{"formula": "LaY2Mg", "sg": "P4/mmm", "xc": "r²SCAN", "shear modulus of elasticity [GPa]": 20.1, "Young's modulus [GPa]": 50.8, "Poisson's ratio (μ)": 0.26, "density [g/cm³]": 4.43, "bulk modulus [GPa]": 35.0, "A^U": 6.5}